O32V25 (P1, no. 1) by r2SCAN+U => largest atomic moment 2.12 μB, magnetisation 0.00 T, lead of parallel spins over the best other order -125 meV per magnetic atom
CoP4Sr5 (Cmcm, no. 63) by r²SCAN => largest atomic moment 1.88 μB, magnetisation 0.00 T, lead of parallel spins over the best other order -102 meV per magnetic atom
Co5FeN2Pd2 (I4/mmm, no. 139) by r²SCAN => largest atomic moment 2.90 μB, magnetisation 1.32 T, size of the spin polarisation at Fermi level 83 %, lead of parallel spins over the best other order 83 meV per magnetic atom
Fe6TaTi (R-3m, no. 166) by r²SCAN => largest atomic moment 2.67 μB, magnetisation 1.32 T, size of the spin polarisation at Fermi level 18 %
MnFeSc2O6 (P31m) by r2SCAN+U (remark: the magnetic order is undecided) => largest atomic moment 3.87 μB, lead of parallel spins over the best other order -115 meV per magnetic atom
Eu2Si (Pnma, no. 62) by r²SCAN => largest atomic moment 6.86 μB, magnetisation 1.88 T, size of the spin polarisation at Fermi level 100 %, lead of parallel spins over the best other order 22 meV per magnetic atom
SrReO3 (Cmc21) by r²SCAN => largest atomic moment 1.49 μB, magnetisation 0.53 T
Cl24Ni3Ti5 (C2/m, no. 12) by r2SCAN+U+rVV10 (remark: the magnetic order is undecided) => largest atomic moment 1.64 μB, magnetisation 0.03 T
GeNiO6W (P-42_1m, no. 113) by r2SCAN+U (remark: the magnetic order is undecided) => largest atomic moment 1.66 μB, magnetisation 0.25 T, lead of parallel spins over the best other order 0.0 meV per magnetic atom
CMnMo (Fdd2, no. 43) by r²SCAN => largest atomic moment 2.89 μB, magnetisation 0.00 T, size of the spin polarisation at Fermi level 0.00 %, lead of parallel spins over the best other order -43 meV per magnetic atom
CCrTi3 (C2/m, no. 12) by r²SCAN => largest atomic moment 3.26 μB, magnetisation 0.00 T, size of the spin polarisation at Fermi level 0.00 %, lead of parallel spins over the best other order -522 meV per magnetic atom
AsMn2Ni2Sb (F-43m, no. 216) by r²SCAN => largest atomic moment 3.83 μB, magnetisation 0.99 T, size of the spin polarisation at Fermi level 68 %, lead of parallel spins over the best other order 171 meV per magnetic atom
vanadium(IV) oxide(B) by r2SCAN+U => largest atomic moment 1.05 μB, magnetisation 0.34 T, size of the spin polarisation at Fermi level 100 %, lead of parallel spins over the best other order 7 meV per magnetic atom
CrMnTe3Zn (Pm, no. 6) by r2SCAN+rVV10 (remark: the magnetic order is undecided) => largest atomic moment 4.47 μB, magnetisation 0.68 T, size of the spin polarisation at Fermi level 69 %, lead of parallel spins over the best other order 2 meV per magnetic atom
CrCu3Fe3O15Sc5 (P31m, no. 157) by r2SCAN+U+rVV10 => largest atomic moment 3.77 μB, magnetisation 0.00 T, lead of parallel spins over the best other order -189 meV per magnetic atom
Fe5AsN4 (Pmm2) by r2SCAN+rVV10 => largest atomic moment 3.18 μB, magnetisation 0.00 T, size of the spin polarisation at Fermi level 0.00 %
Mn6OsTc (Amm2, no. 38) by r²SCAN => largest atomic moment 3.55 μB, magnetisation 0.68 T, size of the spin polarisation at Fermi level 36 %
Ti3VN4 (Pm-3m) by r2SCAN-L => largest atomic moment 1.43 μB, magnetisation 0.00 T, size of the spin polarisation at Fermi level 0.00 %
Fe2MgNbP2 (P4/nmm, no. 129) by r²SCAN => largest atomic moment 2.55 μB, magnetisation 0.00 T, size of the spin polarisation at Fermi level 0.00 %, lead of parallel spins over the best other order -16 meV per magnetic atom
B2CaO6Tc (R-3, no. 148) by r²SCAN => largest atomic moment 1.78 μB, magnetisation 0.00 T, lead of parallel spins over the best other order -1 meV per magnetic atom
Hf4La3N3 (P312, no. 149) by r²SCAN (remark: the magnetic order is undecided) => largest atomic moment 0.24 μB, magnetisation 0.01 T, size of the spin polarisation at Fermi level 6 %, lead of parallel spins over the best other order 3 meV per magnetic atom
Gd2SnO5 (R3m) by r2SCAN+rVV10 (remark: the magnetic order is undecided) => largest atomic moment 6.85 μB, magnetisation 0.00 T, lead of parallel spins over the best other order -3 meV per magnetic atom
Ta2NiO4Se2 (P21/c) by r2SCAN+rVV10 => largest atomic moment 1.22 μB, magnetisation 0.00 T, lead of parallel spins over the best other order -21 meV per magnetic atom
BiMnRhSe4 (P2/c) by r2SCAN+rVV10 => largest atomic moment 4.28 μB, magnetisation 0.00 T, size of the spin polarisation at Fermi level 0.00 %, lead of parallel spins over the best other order -24 meV per magnetic atom